Compound	Symmetry	System	Method	Remark	Result
Ag2 Cl6 Hf1	No. 148	-	DFT-LDA	-	compression modulus 34 GPa
Al2 C6 Cl10 N2 S4	No. 2	pressure: 0.5 GPa	r2SCAN+D3(BJ)	doubtful	directionally averaged hole effective mass (harmonic mean) 2.957 mₑ
Mg1 Pb4 S1 Se4	No. 87	+0.5% (001) biaxial strain	HSE06 hybrid DFT	-	strain perpendicular to the (001) plane -0.118 %
C28H24N2O4S4	P-1	at 0.5 GPa	PBEsol+D3(BJ)	-	CBM effective mass 2.12 mₑ
Ge1 Pd1 S1	No. 29	-	mBJ	-	calculated VBM–CBM gap 0.35 eV
C12H14N4O2	No. 14	pressure: 4.5 GPa	r2SCAN+D3(BJ)	doubtful	directionally averaged hole effective mass (harmonic mean) 5.820 mₑ
Fe6Si	R-3m	-	MACE-MPA-0 (machine-learned potential)	-	lowest optical phonon frequency at Γ (imaginary shown as negative) 159.9 cm⁻¹
Ga1 K1 Te2	No. 122	constrained to the AgGaTe2 lattice	TM	-	calculated minimum direct energy gap 2.107 eV
Hf1 Mn2 Sb2	No. 139	-	r2SCAN meta-GGA	-	density 8.746 g/cc; average nearest-neighbor distance ⟨d_NN⟩ 2.787 Å; lattice constant a 3.809 Å; lattice constant c 13.92 Å; ⟨d_NN⟩ (Sb site, 5-fold coordination) 2.793 Å
Cr1 Cs1 O2	No. 227	-	r2SCAN+rVV10	-	DOS within ~0.2 eV of E_F 0.506 states/eV per atom; spin polarisation near the Fermi level 100 %; maximum spin magnetic moment on a single atom 2.466 μB
Hf1 Na2 O6 Ta1	No. 123	-	r2SCAN meta-GGA	-	enthalpy of formation -2.81 eV atom⁻¹
O6 Pb3 Sn1	No. 146	-	rev-vdW-DF2	doubtful: two programs disagree under rev-vdW-DF2	directionally averaged hole effective mass (harmonic mean) 1.230 mₑ
B4NP2As	Pmm2	-	GFN1-xTB (tight binding)	-	lowest optical phonon frequency at Γ (imaginary shown as negative) 148.4 cm⁻¹
B1 Br1 Cl1 I1	No. 11	-	PBE0	-	calculated VBM–CBM gap 5.28 eV
O6 S2 Zr1	No. 164	-	evGW@r2SCAN	-	calculated minimum direct energy gap 7.133 eV
C11H6ClO3P	No. 2	pressure: 1.5 GPa	PBEsol+D3	-	calculated VBM–CBM gap 2.36 eV